DFT results

crystal & symmetry & case & functional & remark & result & experiment \\
\hline
Ti2Ta2Si3Ge & Pm & In-for-Ge substitution, 1/4 substitution & DFT (r2SCAN) & - & substitutional energy 0.85 eV & - \\
ordered Sb2Te1.5Se1.5 & P1 & neutral Sb monovacancy (site 3 of 4), 30-atom host supercell & DFT-LDA & - & average outward relaxation of the first-neighbor shell around the defect -0.059 angstrom; displacement d_max of the most displaced host atom 0.211 angstrom & - \\
Ag2CuIn(100) surface & I-4m2 & 4.0 Å thick & DFT (PBEsol) & - & average nearest-neighbor distance 2.692 angstrom; extent of the slab's atomic coordinates along the surface normal 2.325 angstrom; minimum distance between any two atoms 2.652 angstrom & - \\
CsMoFeP2(100) surface & I-4m2 & 5.9 Å thick & DFT (PBE) & doubtful & DOS within ~0.2 eV of E_F 0.670 states/eV per atom & - \\
AgGaSbCl(11-20) surface & R3m & 4.4 Å thick & HSE06+D3(BJ) & - & conduction band minimum below the vacuum level 3.15 eV & - \\
theta-aluminum(III) oxide(100) surface & - & 17.2 Å thick & PBE+D3(BJ) & - & conduction band minimum below the vacuum level 2.57 eV & Al2O3 (phase not stated): electron affinity = 1 eV \\
hexagonal germanium(IV) oxide & - & - & optB88-vdW & doubtful: it includes the strain energy of another functional's geometry & formation energy per atom -1.71 eV per atom & formation enthalpy = -132.6 kcal/mol (hexagonal) \\
Ti2HfCN2 & P3m1 & W-for-Hf substitution, 1/4 substitution & DFT (r2SCAN) & - & substitutional energy 2.87 eV & - \\
ZnSnO3 & C2/m & (001) surface, 17.4 Å film & DFT-LDA & - & average nearest-neighbor distance 1.933 angstrom; extent of the slab's atomic coordinates along the surface normal 16.27 angstrom; minimum distance between any two atoms 1.853 angstrom & - \\
Li2Si & R-3m & neutral Si-on-Li antisite (11-fold site), in the silicon-rich limit, using a cell of 24 atoms & DFT (PBEsol) & - & E_form 0.79 eV & - \\
CoAl (cobalt monoaluminide) & R-3m & neutral Al monovacancy, in the aluminum-rich limit, using a cell of 32 atoms & DFT (PBEsol) & - & E_form 1.99 eV & - \\
Mn3Ir(0001) surface & P6_3/mmc & 8.0 Å thick & DFT (PBEsol) & doubtful & DOS within ~0.2 eV of E_F 1.169 states/eV per atom & - \\